{"formula": "rhombohedral AlZnPSe", "sg": "R3m", "case": "(0001) in-plane biaxial strain of +1.6%", "xc": "r²SCAN", "strain energy per atom [meV atom⁻¹]": 5.575, "mean biaxial stress (tension positive) [GPa]": 2.598}
{"formula": "Ra2AuInO4", "sg": "P4/mmm", "case": "+1.5% biaxial strain in the (110) plane", "xc": "r²SCAN", "strain energy per atom [meV atom⁻¹]": 4.835, "mean biaxial stress (tension positive) [GPa]": 2.618}
{"formula": "GaB4As3PSb", "sg": "P1", "case": "-1.6% uniaxial strain along [100]", "xc": "SG4", "strain energy per atom [meV atom⁻¹]": 2.276, "stress along the uniaxial loading direction (positive for tension) [GPa]": -2.909}
{"formula": "Ga2AlPSb2", "sg": "P3m1", "case": "+2% biaxial strain in the (10-10) plane, other dimensions held", "xc": "PET-OMat-S (machine-learned potential)", "strain energy per atom [meV atom⁻¹]": 8.161, "mean biaxial stress (tension positive) [GPa]": 2.329}